DFT results

solid CH3NOSi (SMILES O=C=N[SiH3]), molecular crystal, space group Pnma, 4 formula units per primitive cell; rev-vdW-DF2; mass density: 1.373 g/cm^3; smallest lattice constant: 6.387 Å; second-longest unit-cell edge: 7.004 Å; maximum cell length: 7.908 Å; wavenumber of the softest optical mode at Γ: 49 cm^-1
wurtzite ZnO with 25% Ca on the cation sublattice, (0001) film, 0% epitaxial strain, one Zn$_{36}$Ca$_{12}$O$_{48}$ SQS supercell; r2SCAN+rVV10; ρ: 4.871 g/cm^3; effective polar phonon wavenumber perpendicular to c: 395 cm^-1; effective polar phonon frequency along the c axis: 332 cm^-1
monoclinic (P21/c) HfO2 with Y on 6.25% of the cation sites and compensating vacancies on 1.56% of the O sites, stress-free, one quasi-random Hf30Y2O63 cell; r2SCAN+rVV10; ρ: 9.808 g/cm^3; effective infrared-active mode frequency: 342 cm^-1
Al3 V1 (I4/mmm), disorder due to antisite defects, DO22 structure, LRO = 0.00, vs. 1 when fully ordered and 0 for random site occupancy; GGA-PBEsol (remark: a cell changed shape, which a film might not allow); mass density: 3.68 g/cm^3; volumetric strain with respect to the ideal crystal with an equal number of sites (error bar of at least 0.5 percentage points): 3.3 %
t-Hf$_{0.5}$Zr$_{0.5}$O$_{2}$ (P42/nmc), in-plane lattice fixed to the polar phase's (101) plane at +2% biaxial strain, most stable orientation of this phase, one Hf$_{16}$Zr$_{16}$O$_{64}$ special quasirandom structure; r2SCAN+rVV10 (remark: the tetragonal cell is distorted, and is tetragonal only on average); ρ: 8.202 g/cm^3; effective infrared-active mode frequency: 235 cm^-1
Si2 W1 (I4/mmm), randomly distributed substitutional C on Si sites, c = 12.2/100 per lattice site, or 18% relative to Si sites only; GGA-PBEsol (remark: the lattice partly rebuilt itself on relaxing; a cell changed shape, which a film might not allow; some light atoms bonded to each other); mass density: 9.97 g/cm^3; volumetric strain with respect to the ideal crystal with an equal number of sites (error bar of at least 0.5 percentage points): -2.6 %
polar orthorhombic (Pca21) ZrO2 with Ba on 6.25% of the cation sites and compensating vacancies on 3.12% of the O sites, (111) film at 0% biaxial strain, one quasi-random Zr30Ba2O62 cell; r2SCAN+rVV10; ρ: 6.017 g/cm^3; effective infrared-active mode frequency: 292 cm^-1
wurtzite AlN with 8.33% Lu on the cation sublattice, (0001) film, -3% epitaxial strain, one Al$_{44}$Lu$_{4}$N$_{48}$ SQS supercell; r2SCAN+rVV10; ρ: 4.268 g/cm^3; effective polar phonon wavenumber perpendicular to c: 693 cm^-1; effective polar phonon frequency along the c axis: 629 cm^-1
(Mg, Ti)-codoped w-AlN with Mg on 8.33% and Ti on 8.33% of cation sites, (0001) film, +3% epitaxial strain, one Al$_{40}$Mg$_{4}$Ti$_{4}$N$_{48}$ SQS supercell; r2SCAN+rVV10; ρ: 3.197 g/cm^3; effective polar phonon wavenumber perpendicular to c: 605 cm^-1; effective polar phonon frequency along the c axis: 522 cm^-1
solid In2(tmeda)(Me)6, molecular crystal, space group P21/c, 2 formula units per primitive cell, hypothetical packing copied from the Ga analogue; rev-vdW-DF2 (remark: the real compound may be bridged, and far less volatile); mass density: 1.599 g/cm^3; lattice parameter along the unique axis: 7.361 Å; wavenumber of the softest optical mode at Γ: 19 cm^-1
polar orthorhombic (Pca21) ZrO2 with Ti on 9.38% of the cation sites, stress-free, one quasi-random Zr29Ti3O64 cell; r2SCAN+rVV10; ρ: 5.889 g/cm^3; effective infrared-active mode frequency: 287 cm^-1
monoclinic (P21/c) ZrO2 with Ge on 12.5% of the cation sites, with the dopants filling adjacent cation planes in turn, normal to the polar phase's a axis, stress-free, Zr28Ge4O64 cell; r2SCAN+rVV10; ρ: 5.819 g/cm^3; effective infrared-active mode frequency: 343 cm^-1
solid Ga(C9H15N2)(Me)2 (C9H15N2 has SMILES CC(C)(C)NCc1ccc[n-]1), molecular crystal, space group P21/c, 4 formula units per primitive cell, hypothetical packing copied from the Al analogue; rev-vdW-DF2; mass density: 1.315 g/cm^3; lattice parameter along the unique axis: 12.716 Å
solid Ti(C12H24N3)2Cl2 (C12H24N3 has SMILES CC(C)N=C([N-]C(C)C)N1CCCCC1), molecular crystal, space group P-1, 2 formula units per primitive cell; rev-vdW-DF2; mass density: 1.272 g/cm^3
a-TaB$_{2}$, non-spin-polarized; r²SCAN (remark: not checked against measurements; a learned potential made the glass); ρ: 11.28 g/cm^3; density of states at the Fermi level: 0.24 states/(eV atom)
cation-deficient wurtzite Al$_{0.67}$Sc$_{0.33}$N with 2.08% of cation sites vacant to compensate O on 6.25% of anion sites, unstressed, disorder represented by a single Al$_{31}$Sc$_{16}$N$_{45}$O$_{3}$ quasirandom cell; r2SCAN+rVV10; ρ: 3.355 g/cm^3; effective polar phonon wavenumber perpendicular to c: 610 cm^-1; effective polar phonon frequency along the c axis: 485 cm^-1
Pca2_1 Hf$_{0.5}$Zr$_{0.5}$O$_{2}$:(La,Ce) with 6.25% La and 3.12% Ce on the cation sublattice and 1.56% charge-compensating V_O on the O sublattice, unstressed, disorder represented by a single Zr$_{15}$Hf$_{14}$La$_{2}$CeO$_{63}$ quasirandom cell; r2SCAN+rVV10; ρ: 7.976 g/cm^3; effective infrared-active mode frequency: 289 cm^-1
HfO$_{2}$:La (Pca2₁, 6.25% cation-site substitution, 1.56% of O sites vacant for charge balance), (001) film, -3% epitaxial strain, one Hf$_{30}$La$_{2}$O$_{63}$ SQS supercell; r2SCAN+rVV10; ρ: 10.607 g/cm^3; effective infrared-active mode frequency: 317 cm^-1
MoSi2 (I4/mmm), randomly placed Ge atoms on Si sites, 3.2 per 100 lattice sites, or 5% of the Si sites; GGA-PBEsol; mass density: 6.49 g/cm^3; volumetric strain with respect to the ideal crystal with an equal number of sites (error bar of at least 0.5 percentage points): 0.6 %
t-ZrO$_{2}$ (P42/nmc) with 3.12% N on the anion sites and 1.56% compensating O vacancies (per O site), coherent with the polar phase's (001) plane at 0% biaxial strain, in its own energetically preferred orientation, Zr$_{32}$O$_{61}$N$_{2}$ simulation cell; r2SCAN+rVV10; ρ: 6.011 g/cm^3; effective infrared-active mode frequency: 215 cm^-1
P21/c ZrO$_{2}$ with 3.12% of the cations replaced by Ba, charge-balanced by O vacancies at 1.56% site concentration, in-plane lattice fixed to the polar phase's (111) plane at +1% biaxial strain, most stable orientation of this phase, one Zr$_{31}$BaO$_{63}$ special quasirandom structure; r2SCAN+rVV10; ρ: 6.098 g/cm^3; effective infrared-active mode frequency: 334 cm^-1
wurtzite AlN with Zn on 18.8% of the cation sites and compensating vacancies on 6.25% of the N sites, unstressed, disorder represented by a single Al$_{39}$Zn$_{9}$N$_{45}$ quasirandom cell; r2SCAN+rVV10; ρ: 3.635 g/cm^3; effective polar phonon wavenumber perpendicular to c: 643 cm^-1; effective polar phonon frequency along the c axis: 571 cm^-1
Pca2_1 ZrO$_{2}$:(Y,Ga) with 6.25% Y and 6.25% Ga on the cation sublattice and 3.12% charge-compensating V_O on the O sublattice, unstressed, disorder represented by a single Zr$_{28}$Y$_{2}$Ga$_{2}$O$_{62}$ quasirandom cell; r2SCAN+rVV10; ρ: 5.897 g/cm^3; effective infrared-active mode frequency: 237 cm^-1
wurtzite GaN with Mg on 2.08% of the cation sites and O on 2.08% of the anion sites, stress-free, one quasi-random Ga47MgN47O cell; r2SCAN+rVV10; ρ: 6.069 g/cm^3; effective polar phonon wavenumber perpendicular to c: 554 cm^-1; effective polar phonon frequency along the c axis: 528 cm^-1
wurtzite AlN with Gd on 4.17% of the cation sites, stress-free, one quasi-random Al46Gd2N48 cell; r2SCAN+rVV10; ρ: 3.617 g/cm^3; effective polar phonon wavenumber perpendicular to c: 654 cm^-1; effective polar phonon frequency along the c axis: 596 cm^-1
HfO$_{2}$:La (Pca2₁, 12.5% cation-site substitution, 3.12% of O sites vacant for charge balance), (001) film, -2% epitaxial strain, one Hf$_{28}$La$_{4}$O$_{62}$ SQS supercell; r2SCAN+rVV10 (remark: the polar phase is strongly distorted); ρ: 10.097 g/cm^3; effective infrared-active mode frequency: 277 cm^-1
anion-substituted WZ AlN ([P] = 4.17% of anions), no external stress, supercell composition Al$_{48}$P$_{2}$N$_{46}$; r2SCAN+rVV10; ρ: 3.241 g/cm^3; effective polar phonon wavenumber perpendicular to c: 661 cm^-1; effective polar phonon frequency along the c axis: 592 cm^-1
wurtzite GaN with 16.7% Sc on the cation sublattice, (0001) film, +1% epitaxial strain, one Ga$_{40}$Sc$_{8}$N$_{48}$ SQS supercell; r2SCAN+rVV10; ρ: 5.545 g/cm^3; effective polar phonon wavenumber perpendicular to c: 535 cm^-1; effective polar phonon frequency along the c axis: 488 cm^-1
NiSi (Pnma), randomly placed interstitial O atoms, 6.2 per 100 lattice sites; GGA-PBEsol (remark: a cell changed shape, which a film might not allow; not fully relaxed); mass density: 5.89 g/cm^3; volumetric strain with respect to the ideal crystal with an equal number of sites (error bar of at least 0.5 percentage points): 5.7 %
polar Pca2₁ phase of ZrO$_{2}$ with 12.5 cat.% Y and 6.25 cat.% Mo, unstressed, disorder represented by a single Zr$_{26}$Y$_{4}$Mo$_{2}$O$_{64}$ quasirandom cell; r2SCAN+rVV10; ρ: 5.925 g/cm^3; effective infrared-active mode frequency: 290 cm^-1
solid Au(CNtBu)(CF3) (CF3 has SMILES F[C-](F)F), ordered model of a disordered molecular solid, P21/c symmetry, primitive-cell Z = 8; rev-vdW-DF2 (remark: the crystal's structure is less sure, from a coarse mesh); mass density: 2.586 g/cm^3; lattice parameter along the unique axis: 16.755 Å
solid Rh(C6H10)(C5H5) (C6H10 has SMILES C=C(C)C(=C)C), molecular crystal, P21/c symmetry, primitive-cell Z = 4, hypothetical structure with the Co analogue as template; rev-vdW-DF2; mass density: 1.715 g/cm^3; lattice parameter along the unique axis: 7.767 Å